Simulation summary

When the Sb_Si defect in amorphous Si₃N₄ (averaged over sites) is calculated with HSE06 (remark: this method missed its lab check in oxides; a learned potential made the glass), the vertical transition level (-1 → 0) relative to the valence band maximum is 0.57 eV and the vertical charge transition level below the CBM, charge -1 to 0 is 3.67 eV. We ran HSE06 on the Va_O defect in amorphous ZrO (atomic ratio Zr:O = 33.3:66.7) (averaged over sites) (remark: this method missed its lab check; a learned potential made the glass; only 3 of 12 sites gave a value) and found that its vertical transition level (+2 → +1) relative to the valence band maximum is 5.07 eV and its vertical charge transition level below the CBM, charge +2 to +1 is 0.19 eV.